{"formula": "near-interface N DB (backed by 2 Si) in the SiO₂/Si₃N₄ stack", "case": "within non-crystalline Si₃N₄, 3.7 Å from interface no. 2", "xc": "HSE06 hybrid DFT", "remark": "one site in one model; the glass itself may hold the carrier; the defect moves or rebonds away from this site; this method missed its lab check", "(+2/0) charge transition level above the VBM of amorphous Si₃N₄ [eV]": 0.66}
{"formula": "single Cu adatom at an Ta-substituted close-packed step of Cu(100), with every second edge atom replaced by Ta", "xc": "r2SCAN+rVV10", "remark": "the slab's magnetism may be an artefact; the added element's arrangement is assumed", "total-energy difference, adatom at the base of the step minus adatom on the terrace [eV]": -0.513}
{"formula": "β-Ga2O3", "sg": "C2/m", "case": "Si on Ga's site next to a vacancy of Ga, in its lowest form at each charge", "xc": "r2SCAN meta-GGA", "remark": "not checked against measurements", "relaxation volume at charge -2, Fermi level at the top of the valence band [Å3]": -4.5, "ΔV_rel (q = -2, EF = EC) [Å3]": -18.9, "biaxial strain coefficient of the formation energy ((001) plane, tensile strain positive) in charge state -2, Fermi energy at the valence-band maximum [meV/%]": 179, "dE_f/dε (uniaxial stress ∥ [100], tensile ε > 0, q = -2, EF = E_VBM) [meV/%]": -89}
{"formula": "gaseous PI3", "case": "name: phosphorus triiodide", "xc": "PBE0-D3(BJ)//ωB97X-D3(BJ)", "vertical ionisation energy (VIE) [eV]": 8.80}
{"formula": "amorphous SiO₂ surface with 4.1 OH groups per nm²", "case": "band of the bend of OH bonded to Si (the 3rd highest in wavenumber of 4 such; one mode per cell) at the reacting site after the step O-H* + O-MoCl4* → (O)2MoCl3* + HCl (earlier: MoCl5 binds at O-H and loses Cl as HCl), computational cell 1.5 nm² in area", "xc": "rev-vdW-DF2", "remark": "such values missed their lab check in r2SCAN+rVV10; one small patch, and a learned potential made the glass; the product may have lower forms", "harmonic normal-mode frequency [cm⁻¹]": 834}
{"formula": "In–Sb bond cleavage in InCl₂(H₂O)-SbH₂ (a cluster model of InSb) by HCl in aqueous solution", "case": "microsolvated by 3 additional waters, etchant at 1 mol L⁻¹ with its components already associated, alternative to the lowest-energy path found, new group first adds to the metal", "xc": "LC-ωPBE-D3(BJ)/SMD//B3LYP-D4", "remark": "this method missed its lab check; the metal has fewer neighbors than in many solids, so may react far more easily than its film; the metal may hold too few waters; ωB97M-V's barriers on metals are below measured ones", "Δ‡G at 25 °C (greatest increase from the reactants or any preceding local minimum) [kJ/mol]": 74.7}
{"formula": "β-Ga2O3 (C2/m) with Ce on 4.17% of the Ga sites (1.6×10²¹ cm⁻³)", "case": "periodic array of neutral dopants, site beside 6 O, at the undoped r2SCAN lattice, site symmetry m, no spin-orbit coupling", "xc": "HSE06 on r2SCAN geometries", "remark": "not checked against measurements; one dopant per cell can't show mixed charge states", "host-band free-carrier density normalised to the dopant density": 0.00}
{"formula": "Ru(0001)-(1×1)-H with H in all fcc hollows", "case": "C atom (in CHF; bonded to H and F, and to 2 Ru of the surface) of reacted CF (turned into CHF (with H from the slab, on Ru)), surface coverage 0.99 nm⁻²", "xc": "RPBE ΔSCF on r2SCAN+rVV10 geometries", "remark": "not checked against measurements; other products may be lower", "C 1s BE shift from C with 4 bonded H neighbors in CH₄ vapor (WF of the adsorbate-free surface added) [eV]": -1.24}